DFT results

Formula  Space group  Case  Functional  Remark  Result
BeMnO2  Pna21  double counting: following, bands: pbesol, kelvin: 600  PBEsol+DMFT at 600 K, paramagnetic  -  calculated energy gap of the paramagnetic state from dynamical mean-field theory 4.3 eV; largest screened local moment along one axis from paramagnetic DMFT 4.82 μ_B; max. local √⟨m_z²⟩ (DMFT) 4.84 μ_B
CoGeS3  Cc  double counting: following, bands: pbesol, kelvin: 600  PBEsol+DMFT at 600 K, paramagnetic  -  calculated energy gap of the paramagnetic state from dynamical mean-field theory 1.8 eV; largest screened local moment along one axis from paramagnetic DMFT 2.73 μ_B; max. local √⟨m_z²⟩ (DMFT) 2.79 μ_B
Mn2SiO5  P-1  double counting: following, bands: pbesol, kelvin: 600  PBEsol+DMFT at 600 K, paramagnetic  probably too wide  calculated energy gap of the paramagnetic state from dynamical mean-field theory 2.7 eV
Be2MnO3  Pna21  double counting: following, bands: pbesol, kelvin: 600  PBEsol+DMFT at 600 K, paramagnetic  -  calculated energy gap of the paramagnetic state from dynamical mean-field theory 4.9 eV; largest screened local moment along one axis from paramagnetic DMFT 4.82 μ_B; max. local √⟨m_z²⟩ (DMFT) 4.84 μ_B
Li5Fe3O8  C2/m  double counting: following, bands: pbesol, kelvin: 600  PBEsol+DMFT at 600 K, paramagnetic  -  calculated energy gap of the paramagnetic state from dynamical mean-field theory 0.7 eV; largest screened local moment along one axis from paramagnetic DMFT 4.62 μ_B; max. local √⟨m_z²⟩ (DMFT) 4.66 μ_B
V3(BO3)2  Pnnm  double counting: following, bands: r2scan, kelvin: 600  r2SCAN+DMFT at 600 K, paramagnetic  -  calculated energy gap of the paramagnetic state from dynamical mean-field theory 3.6 eV; largest screened local moment along one axis from paramagnetic DMFT 2.95 μ_B; max. local √⟨m_z²⟩ (DMFT) 3.01 μ_B
NiGe(BO3)2  R-3  double counting: following, bands: pbesol, kelvin: 600  PBEsol+DMFT at 600 K, paramagnetic  -  calculated energy gap of the paramagnetic state from dynamical mean-field theory 5.3 eV; largest screened local moment along one axis from paramagnetic DMFT 1.89 μ_B; max. local √⟨m_z²⟩ (DMFT) 1.92 μ_B
CoI2O9  P-3c1  double counting: following, kelvin: 600  PBEsol+DMFT at 600 K, paramagnetic  -  calculated energy gap of the paramagnetic state from dynamical mean-field theory 0.3 eV; largest screened local moment along one axis from paramagnetic DMFT 1.00 μ_B; max. local √⟨m_z²⟩ (DMFT) 1.55 μ_B
CaMn2F6  Immm  double counting: following, bands: r2scan, kelvin: 600  r2SCAN+DMFT at 600 K, paramagnetic  -  calculated energy gap of the paramagnetic state from dynamical mean-field theory 7.4 eV; largest screened local moment along one axis from paramagnetic DMFT 4.94 μ_B; max. local √⟨m_z²⟩ (DMFT) 4.94 μ_B
La2Co2O5  Pnma  double counting: following, kelvin: 600  PBEsol+DMFT at 600 K, paramagnetic  -  calculated energy gap of the paramagnetic state from dynamical mean-field theory 2.6 eV; largest screened local moment along one axis from paramagnetic DMFT 2.90 μ_B; max. local √⟨m_z²⟩ (DMFT) 2.88 μ_B